Calculated properties

| Formula | Symmetry | System | Theory | Remark | Result |
|---|---|---|---|---|---|
| ZrTa2Ti3Sn3 | Amm2 | - | HISS | - | calculated band gap 0.00 eV |
| monoclinic Y$_4$Sb$_3$Bi | P2/c | - | HSE06 | doubtful: it includes the strain energy of another functional's geometry | energy of formation -1.34 eV/atom |
| monoclinic C$_2$H$_4$Sb$_4$ | Cc | at 1.5 GPa | rVV10 | - | lowest optical phonon at the zone centre (negative if imaginary) 50.79 cm⁻¹ |
| V2Rh3Pt | Cmmm | - | MACE-MPA-0 (machine-learned potential) | - | energy of formation -0.41 eV/atom |
| hexagonal TlYbS$_2$ | P6$_3$/mmc | - | PBEsol | - | elastic Debye temperature 225.6 K |
| tetragonal SrMoFeP$_2$ | I$\bar{4}$m2 | spins parallel | r2SCAN | doubtful | volume 18.7 Å³/atom |
| Co3Pt2 | P-3m1 | +1.5% biaxial strain in the (0001) plane, other dimensions held | SOGGA11 | - | net moment 1.12 μB/atom |
| FeSi-type RuSi | P213 | +2.4% uniaxial strain along [110] | r2SCAN | - | energy relative to the unstrained cell 6.805 meV/atom; uniaxial stress, positive in tension 6.912 GPa |
| V4C2SnGe | P-6m2 | - | MACE-MPA-0 (machine-learned potential) | - | shear modulus (Hill average) 83.76 GPa; Young's modulus (Hill average) 214.2 GPa; elastic constant C11 299.9 GPa; elastic constant C12 111.4 GPa; elastic constant C13 100.2 GPa; elastic constant C33 237.7 GPa |
| orthorhombic HfSn$_2$SiO$_8$ | Pmm2 | - | HSE06 | - | volume 11.1 Å³/atom |
| orthorhombic Hf$_3$Pt | Cmcm | - | PET-OMat-S (machine-learned potential) | without LO-TO splitting | top optical phonon 157 cm-1 |
| tetragonal Co$_2$Ag | I4/mcm | - | HSE06 | - | density of states within about 0.2 eV of the Fermi level 0.398 states/eV per atom; spin polarisation near the Fermi level -33.79 %; largest spin moment on one atom 2.161 μB |
| monoclinic Ag$_2$ZnSiSe$_2$Te$_2$ | C2 | - | MACE-MPA-0 (machine-learned potential) | - | lowest optical phonon at the zone centre (negative if imaginary) 35.94 cm⁻¹ |
| rhombohedral Mo$_2$V$_2$C$_3$ | R3m | - | r2SCAN | - | volume 10.5 Å³/atom |
| tetragonal Y$_4$Ni$_3$Pt | P4/mmm | - | OFR2 | doubtful: it includes the strain energy of another functional's geometry | energy of formation -0.57 eV/atom |
| orthorhombic TaNbN$_2$ | Imm2 | -1% biaxial strain in the (001) plane | vdW-DF2 | - | volume 11.4 Å³/atom |
| Sc4Ru | I4/m | - | r2SCAN | - | energy of formation -0.31 eV/atom |
| LaYPt4Ni6 | Immm | no spin | r2SCAN | - | volume 15.7 Å³/atom |
| Ti3MoPd2 | P-3m1 | at 8 GPa | PBEsol | - | density of states within about 0.4 eV of the Fermi level 0.961 states/eV per atom |
| Ir2CoAl4 | P4/mmm | on the lattice of Cu2CoAl4 | r2SCAN+rVV10 | - | density of states within about 0.2 eV of the Fermi level 0.321 states/eV per atom; spin polarisation near the Fermi level 39.02 %; largest spin moment on one atom 0.732 μB |
| trigonal MoPt$_3$Si$_5$ | P3m1 | - | mBEEF | - | volume 15.9 Å³/atom |
| tetragonal CdAl$_2$O$_4$ | P$\bar{4}$2m | - | MACE-MPA-0 (machine-learned potential) | without LO-TO splitting | top optical phonon 693 cm-1 |
| tetragonal Mo$_2$Ni | I4/mcm | -1.6% biaxial strain in the (001) plane | r2SCAN | - | volume 13.7 Å³/atom |
| tetragonal Co$_4$Ni$_3$Ga | I4/mmm | +1% biaxial strain in the (001) plane, other dimensions held | PBEsol | doubtful | energy relative to the unstrained cell 3.077 meV/atom |